First-principles data

FrRb2Br3 (space group P-3m1), (10-10) surface, 8.6 Å film; hybrid DFT (HSE06); surface energy: 0.27 J/m2
Ca2CoCuO4 (calcium cobalt copper oxide) (space group #65); PET-OMat-S (machine-learned potential); elastic Debye temperature: 444.4 K
MnBeTe2 (space group Cm); MACE-MPA-0 (machine-learned potential) (remark: not the ground state); bulk modulus: 47 GPa
RuSeTe (space group #14), (010) facet, 12.3 Å thick; DFT (r2SCAN); calculated band gap: 0.26 eV
MgBi4O8 (magnesium bismuth oxide) (space group #2), N dopant on an O site (N(O)) (next to 3 Bi), 1-in-16 replacement; DFT (r2SCAN); lattice constant a: 6.263 Å; lattice constant b: 6.325 Å; lattice constant c: 6.390 Å; mean distance from the doped site to its 3 nearest neighbours: 2.189 Å; change in volume per atom: -0.677 %
In4NP2As (space group #8); DFT-PBEsol; elastic Debye temperature: 275.5 K
B-type Sc<sub>2</sub>O<sub>3</sub>, Na atom occupying a Sc lattice site (site 3 of 3), substitution level 1/12; DFT (r2SCAN); lattice constant a: 13.40 Å; lattice constant b: 3.228 Å; lattice constant c: 8.003 Å; mean distance from the doped site to its 6 nearest neighbours: 2.295 Å; change in volume per atom: 1.329 %
Ir6InAl (space group P4/mmm); r2SCAN+rVV10; density of states within about 0.4 eV of the Fermi level: 0.904 states/eV per atom
Mg2InSbO6 (space group R3); MACE-MPA-0 (machine-learned potential); formation energy: -2.17 eV/atom
YAgS2 (yttrium silver sulfide) (space group #10); SevenNet-0 (machine-learned potential) (remark: without LO-TO splitting); highest zone-center phonon frequency: 296 cm-1
Sc2AlSi2 (scandium aluminum silicide) (space group #12); DFT (r2SCAN); density of states within about 0.4 eV of the Fermi level: 0.438 states/eV per atom
Ag-Cu-In compound Ag2Cu3In (space group #156), neutral Cu vacancy (V(Cu)) (site 3 of 6), supercell size: 48 atoms; r2SCAN+D3(BJ); density of states within about 0.4 eV of the Fermi level: 0.304 states/eV per atom
K2MgSnTe4 (potassium magnesium tin telluride) (space group #121); SevenNet-l3i5 (machine-learned potential); shear modulus (Hill average): 6.95 GPa; Young's modulus (Hill average): 18.36 GPa; elastic constant C11: 25.83 GPa; elastic constant C12: 12.49 GPa; elastic constant C13: 9.63 GPa; elastic constant C33: 41.27 GPa
In7As5Sb2 (space group #71), neutral Sb vacancy (V(Sb)), relative to the pure elements, supercell of 28 atoms; vdW-DF2 (remark: doubtful: it includes the strain energy of another functional's geometry); formation energy: -0.65 eV
Zr-Co-Ga compound Zr2CoGa (space group #11), (110) facet, 9.1 Å thick; MVS; density of states within about 0.2 eV of the Fermi level: 0.884 states/eV per atom
Y-Ir-Ni-Ga compound Y2Ir4NiGa3 (space group #21), Au dopant on an Ir site (Au(Ir)) (site 1 of 3), 1-in-12 replacement; PET-OMat-S (machine-learned potential); substitution energy: 0.04 eV